Simulation summary

MgZr4Cu (P4/mmm) / DFT (r2SCAN) / interband imaginary permittivity ε″ at 0.5 eV 63 / interband imaginary permittivity ε″ at 0.75 eV 56 / interband imaginary permittivity ε″ at 1 eV 44 / interband imaginary permittivity ε″ at 1.25 eV 43 / interband imaginary permittivity ε″ at 1.5 eV 31 / interband imaginary permittivity ε″ at 2 eV 22